Simulation summary

| compound | space group | system | method | remark | result |
|---|---|---|---|---|---|
| Sn2Cd2SSe3 | P3m1 | - | r²SCAN | - | average electron effective mass 0.70 m_e |
| ZrCaSiGeO7 | P1 | - | r²SCAN | - | density 4.006 g/cm³; mean NN distance 1.765 Å; lattice parameter a 4.784 Å; lattice parameter b 5.584 Å; lattice parameter c 5.591 Å; mean separation ⟨d⟩ between silicon and its 4 closest neighbors 1.634 Å |
| ZnAuTi2 | I4/mmm | cell parameters taken from Ti2PdZn | r²SCAN | - | DOS within ~0.2 eV of EF 1.016 states/eV per atom; mean Fermi velocity ⟨vF⟩ 4.132 10⁵ m/s; directionally averaged bare plasma frequency 5.825 eV; intraband plasma frequency ωp (E ∥ ab) 6.306 eV; c-axis Drude plasma frequency 4.720 eV; ⟨ρλ⟩ (orientational average) 6.936 10⁻¹⁶ Ω m² |
| Mg3Nb2 | R-3m | - | TM | - | E_f 0.20 eV atom⁻¹ |
| Mg6ZnO7 | Immm | - | r²SCAN | - | average electron effective mass 0.39 m_e |
| Mg2GeSn | I4/mmm | - | HISS+SOC | - | volume 21.1 Å3/atom |
| AlGa3PAs3 | Pmm2 | +1.5% (001) biaxial strain | revM06 | - | calculated minimum direct band gap 3.101 eV |
| ZrYF6 | Fm-3m | ε_[110] = +0.5%, uniaxial | GGA-PBEsol | - | DOS within ~0.2 eV of EF 0.848 states/eV per atom; E_strain 0.001 meV atom⁻¹; tension-positive uniaxial stress 0.013 GPa |
| InKCs2Br3Cl | Pm | - | GGA-PBEsol | doubtful | mh* (harmonic average over directions) 1.149 m_e |
| ScSnSbTe4 | R3m | - | r2SCAN+rVV10 | - | calculated minimum direct band gap 0.513 eV |
| silver metagermanate (Ag2GeO3) | P2_12_12_1 | - | r²SCAN | - | E_f -0.98 eV atom⁻¹ |
| HgSbAs | R3m | - | PET-OMat-S (machine-learned potential) | doubtful: it relaxed to a cell whose proportions differ from the given one's by over 8% | C44 6.47 GPa; Hill-averaged Poisson ratio 0.244; longitudinal sound speed in the polycrystalline material 1.937 km s⁻¹; transverse wave speed cT in a polycrystalline solid 1.126 km s⁻¹; elastic Debye temperature θD 118.7 K |
| Sn2CdI6 | C2/m | - | rVV10 | - | mh* (harmonic average over directions) 0.679 m_e; Voigt–Reuss–Hill shear modulus 7.63 GPa; aggregate Young's modulus Y (VRH) 19.99 GPa; Hill-averaged Poisson ratio 0.310 |
| Ag2LaKI6 | R3 | - | r2SCANh | - | calculated minimum direct band gap 2.957 eV |
| AuPt2 | I4/mmm | cell parameters taken from Pt2Pd | SCAN+rVV10 | - | DOS within ~0.2 eV of EF 1.064 states/eV per atom; mean Fermi velocity ⟨vF⟩ 4.359 10⁵ m/s |
| chi-Co3W | - | +1.5% (10-10) biaxial strain | EAM (force field) | - | E_strain -54.83 meV atom⁻¹; mean in-plane stress σ∥ (positive = tensile) -5.408 GPa |